Task: estimate the GGA-PBEsol result for the band of the antisymmetric C-H stretch of CH3 bonded to N (the lower in wavenumber of 2 such; 3 modes per cell) at the reacting site before the step O-H* + O-Hf(NEtMe)3* → (O)2Hf(NEtMe)2* + HNEtMe (earlier: Hf(NEtMe)4 binds at O-H and loses NEtMe as HNEtMe) on a-SiO2 (4.1 OH/nm²) (cell covering 1.5 square nanometres) (remark: not checked against measurements; one small patch, and a learned potential made the glass).
Answer: IR intensity per cell from the dynamic dipole normal to the surface 10 km/mol

Task: estimate the r2SCAN+rVV10 result for the band of the Ge-Cl stretch of Cl bonded to Ge (one mode per cell) at the reacting site after the step SiH3Cl(g) → SiH3* + Cl* (at neighbouring atoms of two dimers in one row (bare Ge and bare Ge)) on otherwise H-covered Si(001)-2×1 (2.4 nm² cell) (remark: not checked against measurements; this method's intensities are noisy on Si and Ge, and weak ones by twofold or more; the product may have lower forms).
Answer: IR intensity per cell from the dynamic dipole normal to the surface 13 km/mol